Calculated properties

* Ti6PtPd (space group Pm-3, #200): LDA heat of formation -0.55 eV atom⁻¹
* RhPdAs (space group F-43m, #216): PET-OMat-S (machine-learned potential) heat of formation -0.38 eV atom⁻¹
* GaB4As4Sb (space group Imm2, #44): RPA@r²SCAN heat of formation -0.01 eV atom⁻¹
* MoTeSe (space group Cm, #8): rVV10 heat of formation -0.37 eV atom⁻¹
* V5Ir (space group Cmmm, #65): MACE-MPA-0 (machine-learned potential) heat of formation -0.31 eV atom⁻¹
* Co2NiIn2 (space group R3m, #160): r2SCAN heat of formation 0.16 eV atom⁻¹
* Ca2PdInN (space group P4/mmm): PBEsol heat of formation -0.52 eV atom⁻¹
* Li2Pb2S3 (space group C2/m, #12): HSE06 heat of formation -0.93 eV atom⁻¹
* Zr4AuCu (space group Cmmm, #65): MACE-MPA-0 (machine-learned potential) heat of formation -0.27 eV atom⁻¹
* δ-TaNO: r2SCAN heat of formation -2.10 eV atom⁻¹
* Ba2Bi (space group I4/mmm, #139): r2SCAN heat of formation -0.99 eV atom⁻¹
* LaY2Cu (space group P4/mmm): r2SCAN heat of formation -0.09 eV atom⁻¹
* K3NbSe4 (space group I-43m, #217): HSE06 heat of formation -1.22 eV atom⁻¹
* Hf8Fe3Ni (space group P422): r2SCAN heat of formation -0.08 eV atom⁻¹
* InGa5N6 (space group P3m1): PBEsol heat of formation -0.44 eV atom⁻¹
* beta-divanadium nitride: HSE06 heat of formation -1.09 eV atom⁻¹; vs measured: formation enthalpy -264.5 kJ/mol, or -0.9138 eV/atom (298 K)
* AgAcPH (space group P4/nmm): r2SCAN heat of formation -0.85 eV atom⁻¹
* CaMgTl2Cl6 (space group R-3, #148): r²SCAN+rVV10+SOC heat of formation -1.97 eV atom⁻¹
* KScS2 (space group R-3m): r²SCAN+D3(BJ)-ATM heat of formation -2.13 eV atom⁻¹
* Fe2P-type palladium silicide: PBEsol heat of formation -0.76 eV atom⁻¹; vs measured: formation enthalpy -240.2 kJ/mol
* CsO (space group Cmce): LDA (remark: doubtful: it includes the strain energy of another functional's geometry) heat of formation -1.35 eV atom⁻¹; vs measured: Cs2O2 (Immm): formation enthalpy -497.87 kJ/mol (298.15 K)
* Ba2AuP (space group R3m, #160): rSCAN (remark: doubtful: it includes the strain energy of another functional's geometry) heat of formation -1.00 eV atom⁻¹
* Ba4PBiO (space group I4mm): r2SCAN heat of formation -1.70 eV atom⁻¹
* Ba2ZrSnO6 (space group Fm-3m, #225): MACE-MPA-0 (machine-learned potential) heat of formation -2.88 eV atom⁻¹